[r²SCAN] zinc-blende AlAs, C incorporated on the As sublattice adjacent to a vacant As site, charge +2, Cs symmetry, local vibrational mode: the highest of 8, mainly a stretch of Al-C (remark: the structure may be metastable in r2SCAN): Δω_harm (¹²C→¹³C at defect C) = -21.9 cm-1
[r²SCAN] cubic GaAs, N interstitial defect, charge -1, Cs symmetry, local vibrational mode: the highest of 3: harmonic ¹⁴N → ¹⁵N isotope shift for the defect N atom = -24.8 cm-1
[r²SCAN] 4H-SiC, Sc incorporated on the Si sublattice adjacent to an O interstitial defect, 4H polytype, charge 0, Cs symmetry, local vibrational mode: the highest of 2, mainly a stretch of C-O: change in harmonic vibrational frequency upon ¹⁸O labeling of the ¹⁶O atom of the defect = -32.2 cm-1, ¹²C→¹³C isotope shift of the harmonic frequency for one C atom 1.36 Å from the defect's O = -24.0 cm-1
[r²SCAN] cubic GaP, Mg incorporated on the Ga sublattice adjacent to a H interstitial defect, charge 0, Cs symmetry, local vibrational mode: the 3rd highest of 6 (remark: the cell may be too small): Δω_harm (H→D at the defect) = -5.1 cm-1, harmonic frequency ratio r = ω(H)/ω(D) for deuterium substitution of the defect's hydrogen = 1.011, harmonic wavenumber shift Δν̃ of the ²⁶Mg-labelled defect relative to the ²⁴Mg defect = -8.6 cm-1
[r²SCAN] rhombohedral perovskite AlLaO₃, N incorporated on the O sublattice adjacent to N incorporated on the O sublattice, charge +4, C1 symmetry, local vibrational mode: the only one, mainly a stretch of N-N (remark: its lab check passed, but had no case like this; the structure may be metastable in r2SCAN): Δω_harm (¹⁴N → ¹⁵N at both defect N sites) = -75.9 cm-1
[r²SCAN] hexagonal La2O3 [P-3m1], Hf on La's site next to N on O's site, charge 0, at a 4-fold site of O, C3v symmetry, local vibrational mode: the highest of 3, mainly a stretch of Hf-N (remark: its lab check passed, but had no case like this): harmonic ¹⁴N → ¹⁵N isotope shift for the defect N atom = -17.1 cm-1
[r²SCAN] zinc-blende SiGe, P incorporated on the Ge sublattice adjacent to an O interstitial defect, an ordered alloy, charge -1, C2v symmetry, local vibrational mode: the highest of 8, an asymmetric Si-O-Si stretch: change in harmonic vibrational frequency upon ¹⁸O labeling of the ¹⁶O atom of the defect = -32.7 cm-1
[r²SCAN] wurtzite GaN [P6₃mc, hexagonal], Mn incorporated on the Ga sublattice adjacent to S incorporated on the N sublattice, charge +1, Cs symmetry, local vibrational mode: the 2nd highest of 3, in a phonon gap (remark: its lab check passed, but had no case like this): harmonic isotope shift for ³²S → ³⁴S at the S atom of the defect = -8.9 cm-1
[r²SCAN] alpha-quartz GeO₂, H interstitial defect, charge +1, C1 symmetry, local vibrational mode: the highest of 3, mainly a stretch of O-H (remark: rough, as the stretch pulls hard on its neighbours): Δω_harm (H→D at the defect) = -884.7 cm-1, harmonic frequency ratio r = ω(H)/ω(D) for deuterium substitution of the defect's hydrogen = 1.371, harmonic wavenumber shift Δν for ¹⁸O-for-¹⁶O substitution at one oxygen atom 0.99 Å from the defect's hydrogen = -11.2 cm-1
[r²SCAN] alpha-quartz SiO₂ [P3₂21, trigonal], S incorporated on the O sublattice adjacent to Zr incorporated on the Si sublattice, charge +3, C1 symmetry, local vibrational mode: the only one, mainly a stretch of O-S, in a phonon gap (remark: its lab check passed, but had no case like this; may lie within the host's longitudinal optical band): harmonic isotope shift for ³²S → ³⁴S at the S atom of the defect = -5.9 cm-1
[r²SCAN] tungstenite (WS₂) [P6₃/mmc, hexagonal], N incorporated on the S sublattice adjacent to Nb incorporated on the W sublattice, 2H polytype, at the measured lattice, charge 0, Cs symmetry, local vibrational mode: the 4th highest of 5, mostly of atoms other than the defect's N, in a phonon gap (remark: its lab check passed, but had no case like this): harmonic ¹⁴N → ¹⁵N isotope shift for the defect N atom = -0.2 cm-1
[r²SCAN] zinc-blende InP [F-43m], B on In's site next to interstitial H, charge -1, C3v symmetry, local vibrational mode: the 6th highest of 7 found about its light atoms, in a phonon gap (remark: its lab check passed, but had no case like this; the defect has a further local mode, which wasn't calculated): harmonic vibrational frequency shift on substituting ¹⁰B for the defect's ¹¹B = 1.4 cm-1
[r²SCAN] diamond-cubic Ge [Fd-3m], N on Ge's site next to interstitial O, at the measured lattice, charge 0, C1 symmetry, local vibrational mode: the 4th highest of 4 (remark: the cell may be too small): change in harmonic vibrational frequency upon ¹⁸O labeling of the ¹⁶O atom of the defect = -13.0 cm-1, harmonic ¹⁴N → ¹⁵N isotope shift for the defect N atom = -0.4 cm-1
[r²SCAN] cubic Y₂O₃, N incorporated on the O sublattice adjacent to a vacant Y site, charge +4, C1 symmetry, local vibrational mode: the 6th highest of 6, mostly of atoms other than the defect's N (remark: its lab check passed, but had no case like this): harmonic ¹⁴N → ¹⁵N isotope shift for the defect N atom = -1.8 cm-1
[r²SCAN] cubic Sc₂O₃ [Ia3̄, cubic], N incorporated on the O sublattice adjacent to a vacant Sc site, charge +1, C1 symmetry, local vibrational mode: the 2nd highest of 2, an asymmetric O-N-O stretch (remark: its lab check passed, but had no case like this): harmonic ¹⁴N → ¹⁵N isotope shift for the defect N atom = -15.7 cm-1
[r²SCAN] bixbyite In2O3 [Ia-3], Ge on In's site next to N on O's site, charge +3, C1 symmetry, local vibrational mode: the 2nd highest of 2, mainly a stretch of Ge-N (remark: its lab check passed, but had no case like this): harmonic ¹⁴N → ¹⁵N isotope shift for the defect N atom = -17.7 cm-1